Within DFT-r2SCAN, BiCu2VO6 in P-1 is found to have a single-crystal elastic constant C44 of 52.3 GPa, a single-crystal elastic constant C55 of 29.0 GPa, a single-crystal elastic constant C66 of 30.3 GPa, a single-crystal elastic constant C14 of -6.3 GPa, a single-crystal elastic constant C15 of -3.4 GPa and a single-crystal elastic constant C16 of -0.4 GPa.